First-principles data

HSE06 run on SrAs3 (space group C2/m, #12), r2SCAN structure, axes c < b < a (remark: without dispersion, so weakly bound layers or chains may lie too far apart; its Fermi surface is small, so slight doping could change this greatly; this method found a gap on its coarse mesh, which may be false) finished: product ρλ of resistivity and mean free path (constant mean free path, from the conductivity's mean over directions) = 2160 ×10⁻¹⁶ Ω m²
LAK run on L10 TiIr, r2SCAN structure (remark: the lattice has imaginary phonons at 295 K in one or more functionals) finished: product ρλ of resistivity and mean free path (constant mean free path, along a) = 9.02 ×10⁻¹⁶ Ω m², product ρλ of resistivity and mean free path (constant mean free path, along c) = 5.42 ×10⁻¹⁶ Ω m², product ρλ of resistivity and mean free path (constant mean free path, from the conductivity's mean over directions) = 7.39 ×10⁻¹⁶ Ω m²